bare (111)-oriented iridium surface, surface Ir atom (bonded to 9 Ir, and to Cl of the adsorbate; level with the adsorbate-free surface's top heavy atom; one of 6 alike) beside reacted PCl3 (split into ClP (on Ir) and 2 × Cl (on Ir)), adsorbed at a surface density of 0.98 × 10¹⁴ per cm² / PBEsol ΔSCF on r²SCAN+rVV10 geometries (remark: its lab check passed, but had no case like this; other products may be lower) / core-level Ir 4f7/2 binding energy (from the Fermi level, calibrated to one measured line): 60.52 eV / core-level Ir 4f7/2 binding-energy shift (relative to the substrate's own line): -0.29 eV